{"formula": "AlMeCl2 adsorbed on amorphous HfO2 with 6.7 OH per nm²", "case": "coverage 0.84 per nm², intact", "xc": "r2SCAN+rVV10", "remark": "partly dissociated, with a bond stretched by over 18%; one small patch, and a learned potential made the glass", "net Bader charge on the adsorbate [e]": 0.12, "vacuum level shift on adsorption [eV]": 0.90}
{"formula": "a-Al2O3 with an OH site density of 7.2 sites/nm²", "case": "Mo(CO)6 adsorbed on a full inhibitor layer of acetylacetone (enol) (bound by Hacac + OH* → C5H7O2* + H2O; 3.6 per nm²), less one molecule per cell,, lateral cell area 1.11 nm², under 10 Pa of gas", "xc": "transition-state theory on r2SCAN+rVV10", "remark": "not checked against measurements; one patch of a glass that a learned potential made; the slab has a lower form; with estimated vibrations", "log10 of the equilibrium fractional coverage by the intact molecule, ignoring reactions (250 °C)": -8.5}
{"formula": "(101) face of alpha-cristobalite SiO2 with 2.4 O-bound trimethylsilyl groups and 2.4 OH groups per square nanometre", "case": "Al atom (bonded to 2 C and Cl, and to O of the surface) of intact adsorbed AlMe2Cl, coverage 0.61 × 10¹⁴ cm⁻²", "xc": "r2SCAN ΔSCF on r2SCAN+rVV10 geometries", "remark": "its lab check passed, but had no case like this; one of several forms of this termination; its calibration, in a metal, may not carry over", "core-level Al 2p3/2 binding energy (from the vacuum level of the adsorbate-free surface, calibrated to one measured line) [eV]": 78.37}
{"formula": "BN", "sg": "F-43m", "case": "C on N's site next to a vacancy of N, charge +2", "xc": "r²SCAN", "remark": "such values missed their lab check", "initial-state N 1s binding-energy shift from the perfect crystal (one atom 2.2 Å from the defect's centre) [eV]": 1.39, "initial-state N 1s binding-energy shift from the perfect crystal (mean over 2 atoms 2.8 Å from the defect's centre) [eV]": 1.69, "initial-state N 1s binding-energy shift from the perfect crystal (mean over 4 atoms 3.3 Å from the defect's centre) [eV]": 1.72, "initial-state N 1s binding-energy shift from the perfect crystal (one atom 3.8 Å from the defect's centre) [eV]": 1.76}
{"formula": "KNbO3 perovskite", "case": "(001) film at +2% biaxial strain, space group Amm2", "xc": "r2SCAN+rVV10", "remark": "not checked against measurements", "strain energy relative to the stress-free cell [meV per formula unit]": 19.1, "mean in-plane stress (positive if tensile) [GPa]": 2.8}
{"formula": "anatase-phase TiO2 in which 2 Y and 1 Mo replace Ti atoms in a cell of 8 formula units", "case": "lowest in energy of the arrangements tried, cell shape and volume relaxed", "xc": "r2SCAN+rVV10", "remark": "this method missed its lab check; the anatase cell is partly reconstructed; these methods wrongly put other TiO2 phases below rutile", "energy relative to the rutile phase [meV per formula unit]": -67.2}
{"formula": "thermal ALD of CoSi on Co/Si-terminated CoSi(100) from Co(iPr-dad)2, then SiH4, then H2", "case": "doses: 10 Pa for 2 s then 100 Pa for 10 s then 100 Pa for 10 s, with 5 s purges, iPr-dad: 1,4-diisopropyl-1,4-diazabutadiene", "xc": "a mean-field microkinetic model on rev-vdW-DF2 (worse than guessing on published processes)", "remark": "this model missed its lab check; growth from the precursor alone may be false; the model has no sink for the precursor's carbon, so any that stays limits growth; self-limited growth, off the film's composition, with solid SiC favoured", "net Co growth per cycle (200 °C) [atoms/nm²]": 1.1, "net Si growth per cycle (200 °C) [atoms/nm²]": 2.1}
{"formula": "gaseous CCl", "case": "name: chloromethylidyne radical", "xc": "ωB97X-D3(BJ)", "zero-point energy [eV]": 0.056, "harmonic wavenumber [cm-1]": 900}
{"formula": "wurtzite-structure GaN", "case": "(0001) epitaxial film, in-plane biaxial strain +1%", "xc": "r2SCAN+rVV10", "effective coordination number of Ga": 4.0, "mean bond length of Ga [Å]": 1.954, "effective coordination number of N": 4.0, "mean bond length of N [Å]": 1.954}
{"formula": "gaseous Ru(CO)3(py)", "case": "name: tricarbonyl(pyridine)ruthenium", "xc": "PBE0-D3(BJ)//ωB97X-D3(BJ)", "remark": "not checked against measurements", "vertical ionization energy [eV]": 7.31, "adiabatic ionization energy [eV]": 6.42, "vertical electron affinity [eV]": 0.78, "adiabatic electron affinity [eV]": 1.12, "anion vertical detachment energy [eV]": 1.31}
{"formula": "beta-silicon nitride", "sg": "P63/m, #176", "case": "boron at the nitrogen position, N site at Wyckoff position 2c (3-fold axis), charge state 0, relaxed geometry with off-site B", "xc": "r2SCAN + T-matrix", "remark": "not checked against measurements; this method makes the pure crystal's conductivity far too high", "resonant phonon-scattering frequency [THz]": 5.5}
{"formula": "the reaction HCOO* → CO2* + H* on Rh(111) precovered with 11.9 F per nm²", "case": "1.01 nm² cell", "xc": "r2SCAN+rVV10//rev-vdW-DF2", "remark": "not checked against measurements; the slab's lower magnetic state isn't used", "reaction energy (each species adsorbed separately) [eV]": -0.39}
{"formula": "gas-phase reaction Al(CH3CH(CH2)CH3)2(MeCp) → Al(CH3CH(CH2)CH3)(MeCp) + CH3CH(CH2)CH3", "xc": "ωB97M-V//PBE0-D3(BJ)", "remark": "not checked against measurements", "reaction enthalpy at 298 K [kJ/mol]": 320.6}
{"formula": "H_ad on PtSi(011) (Si termination)", "case": "axes b < a < c, 1.3 H atoms/nm², most stable site", "xc": "RPBE on rescaled rev-vdW-DF2 geometries", "remark": "the same calculation in rev-vdW-DF2 missed its lab check on pure metals; run without spin, though it may be magnetic", "adsorption energy (H taken from gaseous ½ H2, negative if exothermic) [eV]": -0.57}
{"formula": "vacuum-separated ZrO2 (101) slab containing 8 cation planes and constructed from the non-centrosymmetric orthorhombic structure (space group Pca2_1)", "case": "polar axis along c, under -1.5% biaxial strain, 1 OH⁻ adsorbed on the positive surface and 1 H⁺ on the negative surface per 36 Å² cell", "xc": "one-shot HSE06 on r2SCAN+rVV10 orbitals and geometries", "remark": "not checked against measurements; sensitive to the arrangement of H; the k-mesh can miss a band edge", "ionisation energy (polarization's positive face) [eV]": 6.85, "ionisation energy (polarization's negative face) [eV]": 6.88, "electron affinity (polarization's positive face) [eV]": 1.66, "electron affinity (polarization's negative face) [eV]": 1.69, "theoretical band gap (counting any surface states) [eV]": 5.19}
{"formula": "Si dangling bond back-bonded to three C atoms near the Al2O3/4H-SiC(0001) interface", "case": "0.8 Å into the 4H-SiC from interface 1, the Si face, (0001), of 4H-SiC against Al2O3, total charge +1, reaction: Si-H + H in a bond of the channel → bare Si + H2", "xc": "HSE", "remark": "one path at one site in one model; an end point may not be fully relaxed; more than one step, with one saddle converged; this method missed its lab check", "energy of the transition state relative to the neutral dangling bond alone, H2 in the gas and a hole at the valence edge of 4H-SiC [eV]": -1.26}
{"formula": "Mn at the fcc Cu Σ13(510)[001] STGB", "case": "taking the place of copper atoms, 3.07 solute atoms per square nanometre", "xc": "PBEsol + Landauer transport", "remark": "the same calculation in r2SCAN missed its lab check on pure metals' clean boundaries; what a magnetic solute adds depends strongly on the functional; may not be converged", "specific resistance added to the clean boundary's [fΩ m²]": 0.058, "specific resistance [fΩ m²]": 0.169, "mean electron reflection probability [%]": 16.1, "Landauer conductance per area [×10¹⁵ S/m²]": 0.9505}
{"formula": "isolated system of one neutral cadmium atom and one neutral barium atom", "case": "b = 0 trajectory on the lowest electronic state found, as a function of relative translational energy", "xc": "scalar-relativistic MP2", "remark": "not checked against measurements; less sure, as one determinant describes the pair poorly", "distance of closest approach (at 3000 eV) [Å]": 0.530}
{"formula": "a-In–Ga–Zn–O with cation ratio In:Ga:Zn = 5:1:6", "case": "Zn atom (bonded to 4 O; to 5 O without the defect; 3.66 Å from the defect) at an O vacancy holding one H (charge -1; as H on metal; the missing O was bonded to 1 In, 1 Ga and 2 Zn; nearest metals Zn at 1.9 Å, Ga at 1.9 Å, In at 2.2 Å, Zn at 2.3 Å and Zn at 3.4 Å)", "xc": "HSE06 on r2SCAN geometries", "remark": "such values missed their lab check; a learned potential made the glass; it may ionize in a larger cell; metals trap two of the electrons, and in HSE06 such forms are almost never as stable as charge +1", "quadrupole coupling C_Q of ⁶⁷Zn [MHz]": 16.8}
{"formula": "isolated system of one neutral lutetium atom and one neutral hafnium atom", "case": "lowest-energy electronic state found", "xc": "scalar-relativistic r2SCAN", "energy of the next electron configuration found above the lowest (0.4 Å apart) [eV]": 0.47, "energy of the next electron configuration found above the lowest (0.45 Å apart) [eV]": 0.56, "energy of the next electron configuration found above the lowest (0.5 Å apart) [eV]": 0.27, "energy of the next electron configuration found above the lowest (0.7 Å apart) [eV]": 0.73, "energy of the next electron configuration found above the lowest (0.8 Å apart) [eV]": 0.71, "energy of the next electron configuration found above the lowest (0.9 Å apart) [eV]": 0.34}
{"formula": "gas-phase dissociation SbMe3 → SbMe2 + CH3", "xc": "CCSD(T)//ωB97X-D3(BJ)", "remark": "not checked against measurements", "bond dissociation energy at 0 K [eV]": 2.49}
{"formula": "silicon dangling bond with three carbon back bonds near the interface between SiO2 and the polar surfaces of 4H-SiC", "case": "0.8 Å into the 4H-SiC from interface 1, the Si face, (0001), of 4H-SiC against SiO2, total charge 0, reaction: Si-H → H in one of that atom's back bonds", "xc": "HISS + transition-state theory with a kT/h prefactor", "remark": "one path at one site in one model; the same calculation in HSE06 missed its lab check", "log10 of the zero-point-corrected forward rate per second (at 125 °C)": -31.8, "log10 of the zero-point-corrected forward rate per second (at 400 °C)": -13.3, "log10 of the zero-point-corrected reverse rate per second (at 125 °C)": 10.1, "log10 of the zero-point-corrected reverse rate per second (at 400 °C)": 11.5}
{"formula": "interface model of orthorhombic HfO2(100) on a-SiO2", "case": "Si atom (bonded to 4 O at 1.58 to 1.62 Å; 6.0 Å from the defect's centre; 3.4 Å into the amorphous SiO2 from the interface) at interstitial O (charge 0; 6.2 Å into the amorphous SiO2 from the interface) in a stack", "xc": "PBEsol ΔSCF on HSE06 geometries", "remark": "atoms' shifts narrowly missed their lab check; one small model of the interface; the frozen core made Si's shifts 12% too large in test molecules", "core-level Si 2p binding-energy shift (relative to the mean line inside the amorphous SiO2 without the defect) [eV]": 0.08, "initial-state part of the Si 2p shift (relative to the mean line inside the amorphous SiO2 without the defect) [eV]": 0.13, "final-state (screening) part of the Si 2p shift (relative to the mean line inside the amorphous SiO2 without the defect) [eV]": -0.05}
{"formula": "CI2 + Br⁺ + 2e⁻ channel in the electron ionization of gas-phase CBrI2", "xc": "CCSD(T)//ωB97X-D3(BJ)", "remark": "not checked against measurements", "thermochemical threshold energy at 0 K [eV]": 14.03}
{"formula": "polar orthorhombic (Pca21) Hf0.5Zr0.5O2 with Mn on 6.25% of the cation sites and compensating vacancies on 3.12% of the O sites", "case": "stress-free, one quasi-random Hf15Zr15Mn2O62 cell, uniform polarization reversal through the tetragonal structure", "xc": "r²SCAN", "remark": "not checked against measurements", "switching barrier [meV per formula unit]": 43.8, "energy of the reversed state relative to the start, with the dopants left in place [meV per formula unit]": 23.0, "spontaneous polarization (half the charge switched along c) [μC/cm²]": 44.2}
{"formula": "silicon (Si)", "sg": "Fd-3m, #227", "case": "ordered alloy with C on 1 of 32 Si sites, I-43m Si31C cell, zero net charge, [111] tensile loading, transverse and shear stresses relaxed", "xc": "r²SCAN", "remark": "not checked against measurements; earlier instabilities weren't tested; the crystal gives way abruptly", "ideal tensile strength (first peak of the true stress) [GPa]": 19.3, "engineering tensile strain at the peak stress [%]": 12.8}
{"formula": "Mo(C6H6)2 adsorbed on the clean Mo(110) surface", "case": "molecular adsorbate, areal density 0.89 nm⁻²", "xc": "r2SCAN+rVV10", "remark": "partly dissociated, with a bond stretched by over 18%; at best metastable, as a reacted form is lower in r2SCAN+rVV10", "shortest bond from adsorbate Mo to surface Mo [Å]": 2.79, "shortest bond from adsorbate C to surface Mo [Å]": 2.15, "shortest bond from adsorbate H to surface Mo [Å]": 1.88, "largest change in Mo-C bond length on adsorption [Å]": 1.151, "largest change in C-H bond length on adsorption [Å]": 0.159, "largest change in C-C bond length on adsorption [Å]": 0.081}
{"formula": "clean (110) facet of W", "case": "reaction iPrOH → C3H7O* + H* (by C-H scission; iPrOH = isopropanol), 1.13 nm² periodic slab model", "xc": "r2SCAN+rVV10", "remark": "this method missed its lab check on barriers; a lower path may exist", "activation barrier (from the adsorbed state) [eV]": 0.65, "transition-state energy (relative to the separated reactants) [eV]": -0.57}
{"formula": "molecular O2 interstitial defect in amorphous InZnO (In/Zn = 1/3)", "case": "at a site next to a void, relaxing in charge state 0 to triplet O2 with one O not bonded to any metal and the other bonded to Zn at 2.47 Å, Fermi level at the CBM, relative to O2 gas", "xc": "HISS", "remark": "a learned potential made the glass; not checked against measurements, and a related check on crystals missed; without dispersion; one site in one model; includes a lasting rearrangement of the glass", "formation energy (charge -2) [eV]": -0.46}
{"formula": "the reaction Ti(NH)Cl3* → Ti(HCl)NCl2* on N/Ti-terminated TiN(100)", "xc": "rev-vdW-DF2", "remark": "this method puts whole depositions too far uphill; a bond is so stretched that an adsorbate may be little more than its pieces", "reaction energy (each species adsorbed separately) [eV]": 2.29}
{"formula": "interstitial H in amorphous In-Ga-Zn oxide (In:Ga:Zn = 1:2:1)", "case": "171-atom sample no. 3", "xc": "DD-PBE0 + transition-state theory with r2SCAN prefactors", "remark": "a learned potential made the glass; the activation energy is too high, to judge by measurements", "log10 of the defect's diffusivity in cm²/s (charge +1, at 100 °C)": -18.3, "log10 of the defect's diffusivity in cm²/s (charge +1, at 200 °C)": -14.7, "log10 of the defect's diffusivity in cm²/s (charge +1, at 300 °C)": -12.3, "log10 of the defect's diffusivity in cm²/s (charge +1, at 400 °C)": -10.6}
{"formula": "the aqueous conversion of [Hf(NH3)(OH)4(H2O)] (distorted octahedral, singlet) to [Hf(NH3)(OH)4] (trigonal bipyramidal, singlet)", "case": "balanced by liquid water", "xc": "ωB97M-V/SMD//B3LYP-D4 with no outer waters", "remark": "not checked against measurements", "standard Gibbs energy change at 25 °C [kJ/mol]": 12.1}